ytterbium ruthenium germanide (YbRu<sub>2</sub>Ge<sub>2</sub>) in I4/mmm, tetragonal, Ge 3d, reference: germanium, in space group 227; r²SCAN; binding energy relative to the Fermi level: 28.22 eV; binding energy shift ΔE<sub>B</sub>: -1.14 eV; initial-state shift: -0.89 eV; core-level shift due to final-state effects: -0.25 eV
In<sub>2</sub>Si<sub>2</sub>O<sub>7</sub> in C2/m, monoclinic, absolute temperature 600 K; r²SCAN; lattice component of thermal conductivity (κ<sub>l</sub>): 4.5 W/m·K; lattice thermal conductivity without isotope scattering: 4.5 W/m·K; lattice thermal conductivity κ<sub>L</sub> for 100 nm grains: 3.3 W/m·K; lattice component of thermal diffusivity: 1.5 mm²/s; volumetric heat capacity at constant volume: 3.04 MJ/(m³ K); heat-capacity-weighted anharmonic linewidth-to-frequency ratio in percent: 3.9